DFT results

* D0a MoNi3, orientation-averaged, single crystal, totally diffuse boundaries (p = 0), setting with a < b: r²SCAN + a Boltzmann size-effect model (remark: not checked against measurements; its bulk resistivity comes from a calculation that missed its lab check) thin-film resistivity at 295 K and 5 nm thickness 59.3 μΩ-cm, thin-film resistivity at 295 K and 10 nm thickness 47.9 μΩ-cm, thin-film resistivity at 295 K and 20 nm thickness 42.3 μΩ-cm, thin-film resistivity at 295 K and 50 nm thickness 39.1 μΩ-cm
* V2B3 (Cmcm), averaged over orientations, single crystal with fully diffuse surfaces: r²SCAN + a Boltzmann size-effect model (remark: not checked against measurements; its bulk resistivity comes from a calculation that missed its lab check) thin-film resistivity at 295 K and 5 nm thickness 23.8 μΩ-cm, thin-film resistivity at 295 K and 10 nm thickness 18.5 μΩ-cm, thin-film resistivity at 295 K and 20 nm thickness 15.8 μΩ-cm, thin-film resistivity at 295 K and 50 nm thickness 14.2 μΩ-cm
* orthorhombic RuScSi, J ⟂ [100] within the (010) surface plane, single crystal, Fuchs-Sondheimer-type diffuse surfaces with p = 0: r²SCAN + a Boltzmann size-effect model (remark: not checked against measurements; its bulk resistivity comes from a calculation that missed its lab check) thin-film resistivity at 295 K and 5 nm thickness 81.9 μΩ-cm, thin-film resistivity at 295 K and 10 nm thickness 75.0 μΩ-cm, thin-film resistivity at 295 K and 20 nm thickness 71.7 μΩ-cm
* LuOs2 (P63/mmc), (10-10) top surface, current in that plane and perpendicular to [-12-10], single crystal with fully diffuse surfaces: r²SCAN + a Boltzmann size-effect model (remark: not checked against measurements; its bulk resistivity comes from a calculation that missed its lab check; the mean free path is too short for Boltzmann transport to be reliable) thin-film resistivity at 295 K and 5 nm thickness 51.4 μΩ-cm, thin-film resistivity at 295 K and 10 nm thickness 49.6 μΩ-cm, thin-film resistivity at 295 K and 20 nm thickness 48.8 μΩ-cm